First-principles data

Crystal, Symmetry, System, Functional, Remark, Result
orthorhombic YRhAuAg, "Pmmm, orthorhombic", "Cd-on-Ag substitution, 1/8 substitution", HISS, -, density of states within about 0.4 eV of the Fermi energy 0.250 states/eV per atom
RbKAuBr4, Pmmm, -, WC, -, density of states within about 0.4 eV of the Fermi energy 0.296 states/eV per atom
trigonal Zr₃Ti₂NbN₆, "P3m1, trigonal", "C-on-N substitution (site 3 of 6), 16.7% C doping", rSCAN, -, density of states within about 0.4 eV of the Fermi energy 0.340 states/eV per atom
rhombohedral Ti₅VAlC₃, "R3m, rhombohedral", "neutral Ti-on-vanadium antisite defect, calculated in a cell of 40 atoms", DFT (r2SCAN), doubtful, density of states within about 0.4 eV of the Fermi energy 0.480 states/eV per atom; spin polarisation of the electronic states near the Fermi level 10.54 %; cell spin magnetic moment 3.258 Bohr magnetons; largest local spin magnetic moment μ_spin 1.734 Bohr magnetons
Ni2In-type MnCoGe, -, "Fe-on-Mn substitution, 16.7% Fe doping", hybrid DFT (HSE06), -, density of states within about 0.4 eV of the Fermi energy 0.319 states/eV per atom; spin polarisation of the electronic states near the Fermi level -17.88 %; cell spin magnetic moment 27.49 Bohr magnetons; largest local spin magnetic moment μ_spin 3.984 Bohr magnetons
orthorhombic AgCu₆Ga, "Amm2, orthorhombic", -, BEEF-vdW, -, density of states within about 0.4 eV of the Fermi energy 0.264 states/eV per atom
cubic Rb₂NbCl₆, "Fm3̄m, cubic", "S-on-Cl substitution, 1/24 substitution", DFT (r2SCAN), -, density of states within about 0.4 eV of the Fermi energy 0.696 states/eV per atom
L10 MnAl, -, "As-on-Al substitution, 1/16 substitution", DFT-PBEsol, -, density of states within about 0.4 eV of the Fermi energy 0.589 states/eV per atom; spin polarisation of the electronic states near the Fermi level -40.19 %; largest local spin magnetic moment μ_spin 2.256 Bohr magnetons
orthorhombic TaMo₃Se₈, "Pmm2, orthorhombic", -, DFT (r2SCAN), -, density of states within about 0.4 eV of the Fermi energy 0.292 states/eV per atom
MgPtP, Pmc21, "C substituting for P (site 1 of 2), 1 in 8", HISS, -, density of states within about 0.4 eV of the Fermi energy 0.142 states/eV per atom
tetragonal Na₂NbF₆, "P4₂/mnm, tetragonal", "Sb-on-Nb substitution, 1/4 substitution", DFT (r2SCAN), -, density of states within about 0.4 eV of the Fermi energy 0.667 states/eV per atom
trigonal Nb₁₀Si₇, "P3̄1m, trigonal", -, DFT-PBEsol, -, density of states within about 0.4 eV of the Fermi energy 0.496 states/eV per atom
TaPdNiTe3, P21/m, -, N12, -, density of states within about 0.4 eV of the Fermi energy 0.472 states/eV per atom
Hf6TiN7, I4/mmm, "C substituting for N (site 3 of 4), 14.3% C", DFT (r2SCAN), -, density of states within about 0.4 eV of the Fermi energy 0.312 states/eV per atom
rhombohedral MnNi₂Al₄, "R3̄m, rhombohedral", -, MS-PBEl, -, density of states within about 0.4 eV of the Fermi energy 0.445 states/eV per atom; spin polarisation of the electronic states near the Fermi level -28.38 %; largest local spin magnetic moment μ_spin 3.058 Bohr magnetons
rhombohedral Zr₂V₃W, "R3̄m, rhombohedral", "neutral vanadium vacancy, calculated in a cell of 24 atoms", HISS, -, density of states within about 0.4 eV of the Fermi energy 0.961 states/eV per atom
trigonal MgScSe₂, "P3̄m1, trigonal", -, DFT-PBEsol, -, density of states within about 0.4 eV of the Fermi energy 0.348 states/eV per atom
tetragonal WPd₉Zn₂, "P4/mmm, tetragonal", "Au-on-Pd substitution (site 3 of 4), 2.78% Au doping", hybrid DFT (HSE06), -, density of states within about 0.4 eV of the Fermi energy 0.358 states/eV per atom
hexagonal Ti₅Ge₃, "P6₃/mcm, hexagonal", "Ru-on-Ge substitution, 1/12 substitution", DFT (r2SCAN), -, density of states within about 0.4 eV of the Fermi energy 0.767 states/eV per atom
monoclinic Hf₁₅Te₁₀Br₂, "Cm, monoclinic", far configuration, vdW-DF3-opt2, -, density of states within about 0.4 eV of the Fermi energy 0.533 states/eV per atom
MgSc2Co, P4/mmm, "Hf substituting for Sc, 1 in 16", DFT (r2SCAN), "doubtful: the average over energy may be far from the value at the Fermi level itself, and can even change the other way", density of states within about 0.4 eV of the Fermi energy 0.462 states/eV per atom; spin polarisation of the electronic states near the Fermi level 32.40 %
orthorhombic Cu₈GaSi₂, "Immm, orthorhombic", -, DFT-PBEsol, -, density of states within about 0.4 eV of the Fermi energy 0.266 states/eV per atom
orthorhombic Ta₅Mo₃, "Pmm2, orthorhombic", -, DFT (r2SCAN), -, density of states within about 0.4 eV of the Fermi energy 0.865 states/eV per atom
monoclinic CaCoGa₄, "P2₁/m, monoclinic", "Al-on-Co substitution, 1/4 substitution", WC, -, density of states within about 0.4 eV of the Fermi energy 0.424 states/eV per atom
monoclinic Pd₆ZnIn₅, "C2/m, monoclinic", "Ag-on-Pd substitution (next to 7 In, 6 Pd and 1 Zn), 1/12 substitution", DFT-PBEsol, -, density of states within about 0.4 eV of the Fermi energy 0.325 states/eV per atom
Ba2Al4Si3Ge, P-4m2, "neutral Si vacancy (5-fold site), 30-atom cell", DFT (LDA), -, density of states within about 0.4 eV of the Fermi energy 0.383 states/eV per atom
tetragonal Sc₂Pt₁₀SiGe, "I4/mmm, tetragonal", -, hybrid DFT (HSE06), -, density of states within about 0.4 eV of the Fermi energy 0.257 states/eV per atom
orthorhombic SrPtCuAl₅, "Imm2, orthorhombic", "neutral Al-on-Pt antisite defect, calculated in a cell of 32 atoms", r2SCAN+SOC, -, density of states within about 0.4 eV of the Fermi energy 0.256 states/eV per atom
hexagonal Ti₃ZnN, "P6₃/mmc, hexagonal", "neutral Ti vacancy, calculated in a cell of 30 atoms", DFT (r2SCAN), -, density of states within about 0.4 eV of the Fermi energy 0.578 states/eV per atom
BaMg2Ge2, I4/mmm, "Pb substituting for Mg, 1 in 10", TASK, -, density of states within about 0.4 eV of the Fermi energy 0.266 states/eV per atom
rhombohedral Sr₃MgY₃S₈, "R3̄m, rhombohedral", -, DFT-PBEsol, -, density of states within about 0.4 eV of the Fermi energy 0.186 states/eV per atom
rhombohedral Y₃N₂, "R3̄m, rhombohedral", "neutral Y vacancy (3-fold site), calculated in a cell of 35 atoms", HSE12s, -, density of states within about 0.4 eV of the Fermi energy 0.466 states/eV per atom